DFT (PBEsol) gives tetragonal CaAg4Zn2 (I4/mmm, No. 139) a theoretical bandgap energy of 0.0 eV. HSE06 hybrid DFT gives the (100) surface plane of orthorhombic CaGeO3 perovskite (8.0 Å film) a theoretical bandgap energy of 3.6 eV.